Calculated properties

Q: What does DFT (PBE) give for the (11-20) surface of InAl$_{2}$Sb$_{3}$ (P3m1, No. 156) (thickness t = 4.5 Å)?
A: The theoretical E$_{g}$ (direct) is 1.423 eV.

Task: estimate the SevenNet-l3i5 (machine-learned potential) result for Zn4Hf3ZrO12 (R3).
Answer: transverse wave speed c$_{T}$ in a polycrystalline solid 3.024 km s⁻¹ and θ$_{D}$ from elastic constants 439.5 K

Q: What does DFT (PBEsol) give for a (110) slab of InP (~8 Å thick, outermost P replaced by Sb)?
A: The theoretical bandgap energy is 0.45 eV.

Task: estimate the DFT (PBEsol) result for Ba substituting for K in CsKH2F4 (I422) (1 in 4).
Answer: length of lattice vector a 5.984 Å, length of lattice vector c 7.706 Å, average distance from the dopant site to its 8 nearest neighbors 2.697 Å and relative variation of the volume per atom 7.131 %

Q: What does DFT (PBEsol) give for the Bi$_{\mathrm{Ge}}$ defect in SnGeSi$_{2}$O$_{8}$ (Cmmm, No. 65) (1 out of 4) (remark: doubtful)?
A: The net spin magnetisation per cell is 0.903 μB.

Q: What does rev-vdW-DF2 give for the Ga$_{\mathrm{Si}}$ defect (next to 2 Al, 2 Si and 8 Ti) in Ti$_{4}$AlSi$_{3}$ (I4/mmm, No. 139) (1 out of 12) (remark: doubtful: it includes the strain energy of another functional's geometry)?
A: The substitution energy is 0.14 eV.

Q: What does HSEsol give for HfTiO$_{4}$ (Pc, No. 7)?
A: The theoretical widest gap in the density of states around E$_{F}$ is 4.586 eV and the theoretical energy gap between occupied and unoccupied states is 4.586 eV.
Measurements on HfTiO4 (orthorhombic, Pbcn) find an optical gap of 3.42 eV (film, annealed, indirect allowed transition, XPS Hf:Ti 0.38:0.62, optical absorption).

Q: What does rSCAN give for the (0001) surface of 4H-Ge (13.3-Å-thick slab passivated with hydrogen)?
A: The VBM depth below vacuum is 4.50 eV.